First-principles data

At the r2SCAN+rVV10 level, CF4 adsorbate on the (0001) surface of α-quartz SiO2 with a geminal silanol coverage of 9.7 per nm² (undissociated, 0.70 molecules/nm²) shows a shortest nonbonded F···Si distance between adsorbate F and surface Si of 3.23 Å and a largest change in C–F bond distance upon adsorption of 0.009 Å.

At the r2SCAN+rVV10 level, CH2F2 on a Si(100)-(2×1) slab whose dimer atoms each carry one H (undissociated, 0.85 molecules/nm²) shows a shortest nonbonded F···Si distance between adsorbate F and surface Si of 3.27 Å, a largest change in C–F bond distance upon adsorption of 0.008 Å and a largest change in C–H bond distance upon adsorption of -0.001 Å.

At the r2SCAN+rVV10 level, the SiF4/Si0.5Ge0.5(100) adsorption system, clean p(2×2) substrate with buckled dimers (undissociated, 0.82 molecules/nm²) (remark: one random arrangement of the alloy; at best metastable, as a reacted form is lower in r2SCAN+rVV10) shows a shortest nonbonded F···Si distance between adsorbate F and surface Si of 3.27 Å and a largest change in Si–F bond distance upon adsorption of 0.006 Å.